{"compound": "SrMgAg4In2", "space_group": "R-3m", "method": "r2SCAN", "Mg quadrupolar coupling magnitude [MHz]": 1.23, "highest nuclear quadrupole resonance frequency of magnesium [MHz]": 0.368, "main component Vzz of the EFG tensor at In [×10²¹ V/m²]": 4.38, "indium electric field gradient (EFG) asymmetry parameter": 0.00, "In quadrupolar coupling magnitude [MHz]": 81.8, "highest nuclear quadrupole resonance frequency of indium [MHz]": 13.6}
{"compound": "InAlS2", "space_group": "C2/m", "method": "r2SCAN+rVV10", "electron effective mass along [010] [m_0]": 0.43, "effective electron mass at 12° to the [101] direction [m_0]": 0.58, "effective electron mass at 16° to the [10−1] direction [m_0]": 0.96}
{"compound": "rhombohedral Rb3WO3F3", "space_group": "R3", "method": "r2SCAN", "average volume per atom [Å3/atom]": 19.0}
{"compound": "PrAcS3", "space_group": "Pnma", "method": "r2SCAN+rVV10", "electron effective mass [m_0]": 0.45}
{"compound": "orthorhombic CaSO4", "space_group": "Pmn21", "method": "r2SCAN", "non-SOC r2SCAN band gap [eV]": 6.75}
{"compound": "monoclinic CaWBO5", "space_group": "C2/c", "method": "r2SCAN+U", "formation energy from the elements [eV/atom]": -2.65}
{"compound": "triclinic NaYbF4", "space_group": "P1", "method": "r2SCAN", "magnetic moment per atom [μ_B/atom]": 0.17}
{"compound": "trigonal NaCuCdS2", "space_group": "P3m1", "method": "r2SCAN", "electron effective mass mn* (density of states) [m_0]": 0.19, "effective density of states for electrons at T = 300 K [cm⁻³]": 2.1e+18, "energy separation to the next conduction band [eV]": 1.56, "hole effective mass mp* [m_0]": 0.65, "valence-band density-of-states effective mass [m_0]": 2.4, "effective DOS Nv (T = 300 K) [cm⁻³]": 9.6e+19}
{"compound": "monoclinic Cu2GaTeS2", "space_group": "Cc", "method": "r2SCAN", "Cu-3d N(EF) per eV per Cu atom": 0.60, "Ga-4s N(EF) per eV per Ga atom": 0.010, "Ga-4p N(EF) per eV per Ga atom": 0.048, "Te-5s N(EF) per eV per Te atom": 0.013, "Te-5p N(EF) per eV per Te atom": 0.65, "S-3p N(EF) per eV per S atom": 0.53}
{"compound": "trigonal RbCaCrCl6", "space_group": "P-31c", "method": "r2SCAN+U+rVV10", "Ca quadrupolar coupling magnitude [MHz]": 1.41, "highest nuclear quadrupole resonance frequency of calcium [MHz]": 0.302, "main component Vzz of the EFG tensor at Cr [×10²¹ V/m²]": -0.134, "chromium electric field gradient (EFG) asymmetry parameter": 0.00, "Cr quadrupolar coupling magnitude [MHz]": 0.485, "highest nuclear quadrupole resonance frequency of chromium [MHz]": 0.243}
{"compound": "tetragonal LaBiSb2", "space_group": "P4/mmm", "method": "r2SCAN+rVV10", "real part of the relative permittivity at 633 nm": -10, "imaginary dielectric function ε2(633 nm)": 23}
{"compound": "triclinic C21H40N8O11", "space_group": "P1", "method": "r2SCAN+rVV10", "C 2p electron count per atom (filled states)": 2.5, "occupied C 2p band center relative to the valence band maximum [eV]": -5.05, "H 1s electron count per atom (filled states)": 0.6, "occupied H 1s band center relative to the valence band maximum [eV]": -5.68, "O 2p electron count per atom (filled states)": 4.8, "occupied O 2p band center relative to the valence band maximum [eV]": -3.14}